First-principles data

With r2SCAN+rVV10, we obtain for monoclinic B2NSb (C2/m, monoclinic) (remark: doubtful: the cells may differ in a second way, such as a distortion that only some of them made, so their differences needn't come from the stated change) a density of states within about 0.2 eV of the Fermi energy of 0.070 states/eV per atom. Calculations on HfRuTiN3 (Imm2) (on the lattice of HfZrTiN3) with r²SCAN yield a density of states within about 0.2 eV of the Fermi energy of 0.284 states/eV per atom. Calculations on tetragonal Be2RuPt (P4/mmm, tetragonal) (+2.4% shear strain between [100] and [001]) with r2SCAN+rVV10 yield a density of states within about 0.2 eV of the Fermi energy of 0.572 states/eV per atom and a ⟨vF⟩ of 5.161 10⁵ m/s. Calculations on Au3Cd (Pm-3m) with r²SCAN yield a density of states within about 0.2 eV of the Fermi energy of 0.298 states/eV per atom.